GaCdAsTe [R3m]; DFT-HSE06; calculated energy band gap: 0.00 eV
Na4Ca(CN2)3 [Im-3m]; DFT-HSE06; calculated energy band gap: 4.59 eV
Zn3Be2S5 [P21]; DFT-HSE06; calculated energy band gap: 4.39 eV
Ta$_{2}$Ca$_{2}$O$_{7}$ [P2$_{1}$]; DFT-HSE06; calculated energy band gap: 4.92 eV
Ca3Ga2Si3O12 [Ia-3d]; DFT-HSE06; calculated energy band gap: 6.44 eV
Re$_{5}$TaTe$_{8}$ [P1]; DFT-HSE06; calculated energy band gap: 1.00 eV
Al$_{3}$Mg$_{3}$N$_{5}$ [R3m]; DFT-HSE06; calculated energy band gap: 3.39 eV
SnNaN [R3m]; HSE06+D3; calculated energy band gap: 2.06 eV